ωB97X-D3(BJ) predicts that the reactant-side complex in the gas-phase protolytic ligand exchange ReF$_{6}$ + HN(CH$_{3}$)$_{2}$ → Re(N(CH$_{3}$)$_{2}$)F$_{5}$ + HF (doublet) has a Re–F separation for the bond that undergoes scission in the reaction of 1.89 Å, a Re–F Mayer BO (bond cleaved in the reaction) of 0.89, a H–N separation for the bond that undergoes scission in the reaction of 1.02 Å, a H–N Mayer BO (bond cleaved in the reaction) of 0.94, a distance between the Re and N atoms that become bonded in the reaction of 2.24 Å and a MBO of the Re–N bond that forms in the reaction of 0.61. r2SCAN on PBEsol geometries predicts that Co randomly substituted for Al in cobalt aluminide (CoAl) (space group Pm$\bar{3}$m) (2.8 per 100 lattice sites, or 6% of the Al sites, begun with parallel moments) (remark: this functional tends to overestimate metals' moments) has a N(E$_{F}$) of 0.36 states/(eV atom). rev-vdW-DF2//r2SCAN+rVV10 gives the reaction O-H* + O-AlBr2* → (O)2AlBr* + HBr (later ligand exchange; following O-H* + AlBr3 → O-AlBr2* + HBr; the grafted Al is bonded to one O and one OH of the surface) on amorphous SiO$_{2}$ with 4.1 OH/nm² (1.45 nm² cell) (remark: not checked against measurements; one patch of a glass that a learned potential made; other bonds change too) a ΔE to the non-interacting products (reaction energy) of 1.66 eV, an energy change of reaction up to the adsorbed products of 0.92 eV and an energy needed to release the adsorbed product into the gas phase of 0.74 eV. PBEsol ΔSCF on r2SCAN+rVV10 geometries predicts that a Ti atom (in C6H18N3Ti; bonded to 3 N, and to Ta of the surface) of the adsorbed product of the step Ti(NMe2)4 → Ti(NMe2)3* + NMe2* on bare Ta(110) (coverage 0.81 per nm²) (remark: its lab check passed, but had no case like this; its calibration, in a metal, may not carry over; the product may have lower forms; less sure for a transition metal in a compound) has a Ti 2p3/2 core-level binding energy relative to E$_{F}$ (calibrated against one experimental peak) of 454.32 eV. LAK with a full core hole on r2SCAN geometries gives the O atom (of those within 4 Å) whose 1s level changes most at an O vacancy (charge +2) in amorphous 2:1:1 indium-gallium-zinc oxide (remark: such values missed their lab check; a learned potential made the glass; some sites aren't minima in HSE06; some sites include a lasting rearrangement of the glass) a 1σ spread in the O K-edge centroid shift across 34 sites of 0.25 eV, a shift in the centre of gravity of the O K-edge absorption with respect to the same atom in the absence of the defect, mean across the 4 sites with 2 In and 1 Ga bonded neighbours of -0.17 eV, an O K-edge XANES centre-of-gravity shift relative to the defect-free host at the same atom, averaged over the 4 sites coordinated by 2 In, 1 Ga and 1 Zn of -0.10 eV, a shift in the centre of gravity of the O K-edge absorption with respect to the same atom in the absence of the defect, mean across the 3 sites with 2 In and 2 Zn bonded neighbours of -0.11 eV, a shift in the centre of gravity of the O K-edge absorption with respect to the same atom in the absence of the defect, mean across the 3 sites with 3 In and 1 Ga bonded neighbours of -0.33 eV and an O K-edge XANES centre-of-gravity shift relative to the defect-free host at the same atom, averaged over the 6 sites coordinated by 1 In, 1 Ga and 1 Zn of 0.08 eV. HISS gives vanadium replacing aluminum in corundum (alumina) (net spin 2 μB at charge 0 and 3 μB at charge -1) (remark: this method missed its lab check) an acceptor ionization energy (0/-1) of 5.56 eV and an E$_{c}$ − ε(0/-1) of 3.88 eV. HSE06 gives technetium replacing silicon (Tc$_{\mathrm{Si}}$) in β-silicon nitride (charge +1, spin 1, about Cs symmetry, nucleus: Si with 4 N at 1.72 to 1.73 Å, 3.0 Å from the atom with the most spin, mean of 2 alike) (remark: the isotropic part lacks core polarization) a ²⁹Si HFC A$_{xx}$ (principal value of smallest magnitude) of -6.18 MHz, a median-magnitude eigenvalue of A(²⁹Si) of -6.67 MHz and a largest-magnitude principal value of the ²⁹Si hyperfine tensor of -9.73 MHz. r2SCAN+rVV10 gives the etch step *Ga + *OH + HCl(g) + H2O(g) → *Ga-Cl + H2O(g) + H2O(g) (HCl turning OH into H2O, with H2O as the proton's relay) on hydroxylated β-Ga2O3(010), with 5.8 terminal OH and 5.8 bridging OH per nm² (1.37 nm² cell) (remark: not checked against measurements; a better way to the gas may need less; no saddle was found; the barrier from the intact adsorbed state is unknown) an overall E$_{a}$ (max. rise from any state to a later one, incl. desorption) of 2.09 eV. r2SCAN+rVV10 gives the etch step *Zr + *NH2 + HCl(g) → *Zr-Cl + NH3(g) (HCl turning NH2 into NH3; once the site has reacted with 2 HCl) on clean ZrN(100) (1.36 nm² cell) (remark: not checked against measurements; a barrierless path may exist; a higher saddle may lie on the way; the saddle covers only a later part of the step) an E$_{a}$ from the adsorbed state of 0.41 eV and an E$_{TS}$ relative to the separated reactants of -0.48 eV. binary-encounter-Bethe (BEB) theory on Hartree-Fock orbitals with an ωB97M-V threshold gives gaseous GeMe3(OSiMe3) (name: trimethyl(trimethylsiloxy)germane) (remark: this method missed its lab check) a peak total electron-impact ionisation cross-section of 24.8 Å². HSE06 on r2SCAN geometries gives an O atom (bonded to 2 In and 1 Ga; 3.16 Å from the defect) at an O vacancy (charge 0; the missing O was bonded to 2 In, 1 Ga and 1 Zn; nearest metals Zn at 1.7 Å, Ga at 1.7 Å, In at 2.4 Å, In at 2.4 Å and Ga at 3.3 Å) in amorphous 4:1:1 indium-gallium-zinc oxide (remark: such values missed their lab check; a learned potential made the glass) a ¹⁷O quadrupole coupling C_Q (eQV_zz/h) of 5.50 MHz. r2SCAN molecular dynamics predicts that the recoil ejection of AlH from the surface of initially bare Al(111), then modified (added H: 14.5 per nm²) (kick along the outward normal to the group AlH as a whole, which has 3 Al-H bonds to the surface and whose Al lies 1.58 Å below the highest atom, 0.83 nm² cell at 0 K, one trajectory after a recoil of 4.146 eV, the departing fragment being the kicked atoms with any ligands that hung on them, less any that have broken away) has a magnetization inside the outgoing fragment's atomic spheres at 116.72 fs of 0.12 Bohr magnetons and a magnetization inside the outgoing fragment's atomic spheres at 141.55 fs of 0.02 Bohr magnetons.